Computed values

* C5H3CdN5O2 (P21/c): r2SCAN + spin-orbit coupling spin-splitting energy ΔE (VB) 0.00 meV, k-linear spin-splitting coefficient of the valence band 0.00 eV Å, magnitude of the conduction-band spin splitting 0.00 meV, k-linear conduction-band spin-splitting coefficient 0.00 eV Å
* SrZnAsBr (R-3m): r2SCAN + spin-orbit coupling spin-splitting energy ΔE (VB) 0.00 meV, k-linear spin-splitting coefficient of the valence band 0.00 eV Å, magnitude of the conduction-band spin splitting 0.00 meV, k-linear conduction-band spin-splitting coefficient 0.00 eV Å
* Mg2Ga2Se3S2 (P-3m1): r2SCAN + spin-orbit coupling spin-splitting energy ΔE (VB) 0.00 meV, k-linear spin-splitting coefficient of the valence band 0.00 eV Å, magnitude of the conduction-band spin splitting 0.00 meV, k-linear conduction-band spin-splitting coefficient 0.00 eV Å
* FeAl3 (P42/mnm): r2SCAN + spin-orbit coupling spin-splitting energy ΔE (VB) 0.00 meV, k-linear spin-splitting coefficient of the valence band 0.00 eV Å, magnitude of the conduction-band spin splitting 0.00 meV, k-linear conduction-band spin-splitting coefficient 0.00 eV Å